Within PBEsol on r2SCAN geometries, lithium diffusion by exchange with a vacancy in AuAl₂ (Fm3̄m) (Al-site species + V_Al pair, chemical-potential range cut off by elemental precipitation or spontaneous vacancies, stability against other compounds not imposed) (remark: the same calculation in r2SCAN missed its lab check; diffusion in real samples may be far faster) is found to have an activation energy of diffusion with equilibrium vacancies, Au-rich of 2.18 eV and an activation energy of diffusion with equilibrium vacancies, Al-rich of 2.86 eV.
Potassium diffusion by exchange with a vacancy in NiSi₂ (Fm3̄m) (Si-site species + V_Si pair, chemical-potential range cut off by elemental precipitation or spontaneous vacancies, stability against other compounds not imposed) was studied in optB86b-vdW on r2SCAN geometries (remark: the same calculation in r2SCAN missed its lab check; diffusion in real samples may be far faster), where its activation energy of diffusion with equilibrium vacancies, Ni-rich equals 0.44 eV and its activation energy of diffusion with equilibrium vacancies, Si-rich equals 0.93 eV.